Simulation summary

With r²SCAN, we obtain for an O atom (bonded to 3 Ga; to 1 In and 2 Ga without the defect; 3.24 Å from the defect) at interstitial H (charge -1; as a hydroxyl; nearest metals In at 2.6 Å, Zn at 2.6 Å, Ga at 2.7 Å, Ga at 2.8 Å and In at 3.0 Å) in InGaZnO₄ in the amorphous phase (remark: such values missed their lab check; a learned potential made the glass; metals trap two of the electrons, and in HSE06 such forms are almost never as stable as charge +1; includes a lasting rearrangement of the glass) a nuclear quadrupole coupling constant C_Q of ¹⁷O of 5.19 MHz and a η (EFG) of 0.85.